When [MoOCl2(OH)2(H2O)]⁻(aq) (distorted octahedron, spin multiplicity 2) is calculated with B3LYP-D4/C-PCM with no outer waters, the interatomic distance between bonded molybdenum and chlorine atoms is 2.454 Å, the bond length R(Mo–O_oxo) is 1.685 Å, the shortest distance from Mo to a coordinated hydroxide oxygen is 1.951 Å, the largest Mo–O(hydroxido) bond distance is 1.959 Å and the r(Mo–O_water) is 2.500 Å.